Crystal  Space group  Theory  Result
Ir2Mn  Cm, no. 8  r²SCAN  majority-minus-minority spin polarisation of the current 0.00 %; minimum plasma frequency over all directions 2.06 eV; maximum plasma frequency over all directions 4.57 eV; bulk resistivity times mean free path, ρ0λ 14.6 10⁻¹⁶ Ω m²; ρλ along the best axis 9.8 10⁻¹⁶ Ω m²; highest ρλ among the transport axes 29.8 10⁻¹⁶ Ω m²
Cs2F2I4Nb  I4/mmm, no. 139  r²SCAN+rVV10  largest atomic magnetic moment 0.39 μB; spontaneous magnetization 0.00 T; energy gain of the FM state over the most stable alternative spin configuration -4 meV per magnetic atom